monoclinic Mo2S7SeW2 [Pm], under uniaxial strain of -3% in the [010] direction by PBE+D3(BJ) → atomic volume 17 Å³/atom